Q: What does r²SCAN give for Pd9Au2In in P4/mmm?
A: The average volume of palladium atoms by Bader partitioning is 15.5 Å^3, the average volume of gold atoms by Bader partitioning is 17.3 Å^3 and the average volume of indium atoms by Bader partitioning is 14.2 Å^3.

Task: estimate the r2SCAN+rVV10 result for Cs3NaCe3Te8 in R-3m.
Answer: average volume of cesium atoms by Bader partitioning 41.3 Å^3, average volume of sodium atoms by Bader partitioning 10.3 Å^3, average volume of cerium atoms by Bader partitioning 21.5 Å^3 and average volume of tellurium atoms by Bader partitioning 51.6 Å^3

Task: estimate the r²SCAN result for Ca3Ga5Al6 in Pmmn.
Answer: average volume of calcium atoms by Bader partitioning 14.7 Å^3, average volume of gallium atoms by Bader partitioning 30.2 Å^3 and average volume of aluminum atoms by Bader partitioning 15.1 Å^3

Q: What does r2SCAN+U give for AgCuCo2F8 in Cmmm?
A: The average volume of silver atoms by Bader partitioning is 16.0 Å^3, the average volume of copper atoms by Bader partitioning is 8.1 Å^3, the average volume of cobalt atoms by Bader partitioning is 9.5 Å^3 and the average volume of fluorine atoms by Bader partitioning is 13.0 Å^3.

Task: estimate the r2SCAN+rVV10 result for C14H20O3 in P-1.
Answer: average volume of carbon atoms by Bader partitioning 8.1 Å^3, average volume of hydrogen atoms by Bader partitioning 6.8 Å^3 and average volume of oxygen atoms by Bader partitioning 15.1 Å^3

Q: What does r²SCAN give for V2Fe2Au in P4/mbm?
A: The average volume of vanadium atoms by Bader partitioning is 10.5 Å^3, the average volume of iron atoms by Bader partitioning is 13.6 Å^3 and the average volume of gold atoms by Bader partitioning is 20.2 Å^3.

Task: estimate the r2SCAN+rVV10 result for NH4SbO2 in P21/c.
Answer: average volume of nitrogen atoms by Bader partitioning 16.1 Å^3, average volume of hydrogen atoms by Bader partitioning 2.3 Å^3, average volume of antimony atoms by Bader partitioning 22.8 Å^3 and average volume of oxygen atoms by Bader partitioning 15.7 Å^3

Q: What does r²SCAN give for ScMgZrIr in F-43m?
A: The average volume of scandium atoms by Bader partitioning is 11.2 Å^3, the average volume of magnesium atoms by Bader partitioning is 6.7 Å^3, the average volume of zirconium atoms by Bader partitioning is 16.7 Å^3 and the average volume of iridium atoms by Bader partitioning is 40.6 Å^3.

Q: What does r²SCAN give for Sc2ZnS in Cmcm?
A: The average volume of scandium atoms by Bader partitioning is 11.9 Å^3, the average volume of zinc atoms by Bader partitioning is 24.8 Å^3 and the average volume of sulfur atoms by Bader partitioning is 25.4 Å^3.

Task: estimate the r²SCAN result for BaMg5As4 in P-3m1.
Answer: average volume of barium atoms by Bader partitioning 27.8 Å^3, average volume of magnesium atoms by Bader partitioning 6.9 Å^3 and average volume of arsenic atoms by Bader partitioning 44.4 Å^3

Q: What does r2SCAN+rVV10 give for C19H12ClN3O in P-1?
A: The average volume of carbon atoms by Bader partitioning is 9.9 Å^3, the average volume of hydrogen atoms by Bader partitioning is 6.2 Å^3, the average volume of oxygen atoms by Bader partitioning is 18.2 Å^3, the average volume of nitrogen atoms by Bader partitioning is 14.3 Å^3 and the average volume of chlorine atoms by Bader partitioning is 28.9 Å^3.

Task: estimate the r²SCAN result for ZrRh2 in C2/m.
Answer: average volume of zirconium atoms by Bader partitioning 12.4 Å^3 and average volume of rhodium atoms by Bader partitioning 17.9 Å^3